- monoclinic HfO2 (P21/c), coherent with the (101) plane of the polar phase at -1% biaxial strain, in its own most stable orientation: r2SCAN meta-GGA (remark: not checked against measurements; the monoclinic phase is strongly distorted) energy relative to the polar o-phase (Pca2_1) film 29.7 meV per formula unit
- polar orthorhombic Hf0.5Zr0.5O2 (space group 29) with cation-site Sc at 6.25% and compensating O vacancies on 1.56% of the O sublattice, film constrained in plane to the (001) net of the polar phase, biaxially strained by -1%, own lowest-energy orientation, alloy modeled by one Hf15Zr15Sc2O63 SQS: r2SCAN meta-GGA (remark: not checked against measurements) energy relative to the polar o-phase (Pca2_1) film 0.0 meV per formula unit